threefold-coordinated Ga atom with one dangling bond and three N neighbours, near the interface between SiO2 and GaN(1-100), in the GaN, 0.7 Å away from interface 2; HISS (remark: one site in one model; the same calculation in HSE06 failed its lab check on Si and SiC); transition level above valence band of GaN (+1/0) 3.33 eV